Computed values

According to rev-vdW-DF2, CH3OH* → CH2OH* + H* on Si/Ti-terminated Ti5Si3(0001) (remark: this method missed its lab check; the program warned about an electronic state) has an activation barrier from the adsorbed reactant of 0.66 eV and an energy of the transition state relative to the gas-phase reactant of -0.41 eV.